{"compound": "a-GaZnO (Ga:Zn = 5:1)", "system": "Ga atom (bonded to 5 O at 1.87 to 2.14 Å), quenched structure 7, no defects", "method": "r²SCAN with semicore states", "remark": "such values missed their lab check; a learned potential made the glass", "quadrupole coupling C_Q of ⁷¹Ga [MHz]": -10.8}
{"compound": "amorphous In-Ga oxide (In:Ga = 1:5)", "system": "Ga atom (bonded to 4 O; 3.71 Å from the defect) (the lower in coupling of 2 such) at interstitial H (charge +1; as a hydroxyl; nearest metals Ga at 2.5 Å, Ga at 2.6 Å, In at 2.8 Å, Ga at 2.8 Å and In at 2.9 Å)", "method": "HSE06 on r²SCAN geometries", "remark": "such values missed their lab check; a learned potential made the glass", "quadrupole coupling C_Q of ⁷¹Ga [MHz]": -9.9}